Calculated properties

## Mn at the Σ9 symmetric tilt GB in bcc Mo with boundary plane (114) and tilt axis [1-10], dopant on Mo site, 1.19 dopant atoms/nm²
DFT-r2SCAN results
shortest Mn-Mo contact: 2.46 Å
Bader-analysis charge state of the manganese solute (negative = electrons gained): -0.17 e
solute-induced expansion normal to the boundary (relative to the clean boundary): -0.06 Å